Task: estimate the r2SCAN+rVV10 result for NaTl2F3 (space group Immm).
Answer: hole density of states mass 1.9 m_e, effective density of valence states at 300 K 6.7e+19 per cm³ and distance to the next valence band 0.12 eV

Q: What does r2SCAN+U+rVV10 give for HgV$_{2}$Cl$_{4}$ (space group C2/m)?
A: The hole density of states mass is 5.8 m_e, the effective density of valence states at 300 K is 3.5e+20 per cm³ and the distance to the next valence band of its spin is 0.34 eV.

Q: What does r2SCAN+rVV10 give for Tl$_{2}$AgBr$_{2}$Cl (space group Cmc2$_{1}$)?
A: The hole density of states mass is 4.8 m_e, the effective density of valence states at 300 K is 2.6e+20 per cm³ and the distance to the next valence band is 0.00 eV.

Task: estimate the r2SCAN+rVV10 result for HoYNBr$_{3}$ (space group C2/m).
Answer: hole density of states mass 8.0 m_e, effective density of valence states at 300 K 5.6e+20 per cm³ and distance to the next valence band 0.31 eV

Q: What does r2SCAN+rVV10 give for Y$_{3}$ScO$_{4}$Br$_{4}$ (space group Amm2)?
A: The hole density of states mass is 1.9 m_e, the effective density of valence states at 300 K is 6.7e+19 per cm³ and the distance to the next valence band is 0.03 eV.

Q: What does r2SCAN+rVV10 give for germanium telluride (GeTe) (space group Cmcm)?
A: The hole density of states mass is 0.52 m_e, the effective density of valence states at 300 K is 9.3e+18 per cm³ and the distance to the next valence band is 0.83 eV.

Task: estimate the r2SCAN+rVV10 result for MnPS4 (space group P-1).
Answer: hole density of states mass 3.9 m_e, effective density of valence states at 300 K 1.9e+20 per cm³ and distance to the next valence band of its spin 0.01 eV

Task: estimate the r2SCAN+rVV10 result for AuPuI6 (space group P-1).
Answer: hole density of states mass 5.8 m_e, effective density of valence states at 300 K 3.5e+20 per cm³ and distance to the next valence band of its spin 0.00 eV

Q: What does r2SCAN+U+rVV10 give for MnInCl$_{3}$ (space group C2/m)?
A: The hole density of states mass is 5.8 m_e, the effective density of valence states at 300 K is 3.5e+20 per cm³ and the distance to the next valence band of its spin is 0.00 eV.

Task: estimate the r2SCAN+rVV10 result for SiS (space group Cmc21).
Answer: hole density of states mass 1.0 m_e, effective density of valence states at 300 K 2.5e+19 per cm³ and distance to the next valence band 1.95 eV

Q: What does r2SCAN+rVV10 give for YAlSe$_{3}$ (space group Cmc2$_{1}$)?
A: The hole density of states mass is 1.9 m_e, the effective density of valence states at 300 K is 6.8e+19 per cm³ and the distance to the next valence band is 0.00 eV.

Q: What does r2SCAN+rVV10 give for Mg(ClO$_{3}$)$_{2}$·2H$_{2}$O (space group P2$_{1}$/c)?
A: The hole density of states mass is 3.5 m_e, the effective density of valence states at 300 K is 1.7e+20 per cm³ and the distance to the next valence band is 0.00 eV.